Calculated properties

| Crystal | System | Method | Remark | Thermochemical threshold at 0 K [eV] |
|---|---|---|---|---|
| electron-attachment-induced fragmentation of vapor-phase AsBr2 into AsBr⁻ and neutral Br | - | r2SCAN-D4//ωB97X-D3(BJ) | not checked against measurements | 1.40 |
| the gas-phase ion-pair formation e⁻ + SiMe2(SMe) → SiMe2⁺ + SMe⁻ + e⁻ | - | r2SCAN-D4//ωB97X-D3(BJ) | not checked against measurements | 8.71 |
| dissociative ionization of gaseous Zn(CF3)2 to Zn(CF3)⁺ + CF3 + 2e⁻ by electron impact | - | r2SCAN-D4//ωB97X-D3(BJ) | not checked against measurements | 11.06 |
| the gas-phase dissociative ionization e⁻ + FeCp(CO) → Fe(CO) + Cp⁺ + 2 e⁻ | - | r2SCAN-D4//ωB97X-D3(BJ) | not checked against measurements; a ground state's spin is unsure | 12.23 |
| the gas-phase dissociative electron attachment e⁻ + SiMe2(NH2)2 → SiMe2(NH2)⁻ + NH2 | - | CCSD(T)//ωB97X-D3(BJ) | not checked against measurements | 3.87 |
| the gas-phase dissociative electron attachment e⁻ + AlH3(PMe3) → AlH2(PMe3) + H⁻ | - | PBE0-D3(BJ)//ωB97X-D3(BJ) | not checked against measurements | 2.80 |
| gas-phase reaction e + NiI → I⁺ + Ni + 2e | - | r2SCAN-D4//ωB97X-D3(BJ) | not checked against measurements; includes a large, rough spin-orbit shift; an electronic state is unsure | 13.19 |
| the gas-phase dissociative ionization e⁻ + Ir(EtCp)(cod) → Ir(EtCp)⁺ + cod + 2 e⁻ | cod: 1,5-cyclooctadiene | r2SCAN-D4//ωB97X-D3(BJ) | not checked against measurements | 11.64 |
| dissociative ionization of gaseous W(OH)3 to W(OH)2⁺ + OH + 2e⁻ by electron impact | - | r2SCAN-D4//ωB97X-D3(BJ) | not checked against measurements; a ground state's spin is unsure | 11.23 |
| H⁺ fragment ion production via e⁻ + C2H5Br → CH2BrCH2 + H⁺ + 2e⁻ in the gas phase | parent molecule: bromoethane | ωB97M-V//ωB97X-D3(BJ) | - | 17.66 |
| gas-phase dissociative electron attachment e⁻ + pyridine → C5H4N (SMILES [c]1ccncc1) + H⁻ | - | CCSD(T)//ωB97X-D3(BJ) | not checked against measurements | 4.05 |
| gas-phase dissociative ionization e⁻ + ZnMe(nBu) → Zn(nBu)⁺ + CH3 + 2 e⁻ | - | B2GP-PLYP-D3(BJ)//ωB97X-D3(BJ) | not checked against measurements | 9.78 |
| electron-attachment-induced fragmentation of vapor-phase CHFI into CHI⁻ and neutral F | - | B2GP-PLYP-D3(BJ)//ωB97X-D3(BJ) | not checked against measurements | 3.13 |
| fragmentation of an isolated SiF4(NH3) molecule into SiF4⁻ and NH3 upon electron attachment | - | CCSD(T)//ωB97X-D3(BJ) | not checked against measurements | 0.77 |
| ionizing electron–BF3(NH3) collision producing BF3 + NH3⁺ + 2e in the gas phase | - | CCSD(T)//ωB97X-D3(BJ) | not checked against measurements | 10.96 |
| F⁺ fragment ion production via e⁻ + CFI2 → CI2 + F⁺ + 2e⁻ in the gas phase | - | B2GP-PLYP-D3(BJ)//ωB97X-D3(BJ) | not checked against measurements | 21.65 |
| the gas-phase dissociative electron attachment e⁻ + SiCl3(dmp) → SiCl3 + dmp⁻ | dmp: 3-dimethylaminopropyl | PBE0-D3(BJ)//ωB97X-D3(BJ) | not checked against measurements | 3.89 |
| gas-phase ion-pair formation e⁻ + Co(CO)(NO)(CNMe) → Co(CO)(NO)⁺ + CNMe⁻ (as loosely held pieces) + e⁻ | CNMe: methyl isocyanide | PBE0-D3(BJ)//ωB97X-D3(BJ) | not checked against measurements | 9.41 |
| gas-phase dissociative electron attachment e⁻ + Si(OH)(OMe)3 → Si(OMe)3 + OH⁻ | - | PBE0-D3(BJ)//ωB97X-D3(BJ) | not checked against measurements | 4.06 |
| gas-phase dissociative ionization e⁻ + FeCp(NH2) → Fe(NH2)⁺ + Cp + 2 e⁻ | - | ωB97M-V//ωB97X-D3(BJ) | not checked against measurements | 10.78 |
| gas-phase dissociative electron attachment e⁻ + SeHPh → SeH⁻ + Ph | - | CCSD(T)//ωB97X-D3(BJ) | not checked against measurements | 1.05 |
| the gas-phase dissociative electron attachment e⁻ + ZnCl2(PH3) → ZnCl(PH3) + Cl⁻ | - | CCSD(T)//ωB97X-D3(BJ) | not checked against measurements | 1.08 |
| gas-phase dissociative electron attachment e⁻ + ZrCpCl → ZrCl⁻ + Cp | - | PBE0-D3(BJ)//ωB97X-D3(BJ) | not checked against measurements | 3.96 |
| gas-phase dissociative ionization e⁻ + Si(OMe)3(OCH2CF3) → Si(OMe)3 + OCH2CF3⁺ (rearranged) + 2 e⁻ | - | B2GP-PLYP-D3(BJ)//ωB97X-D3(BJ) | not checked against measurements | 13.23 |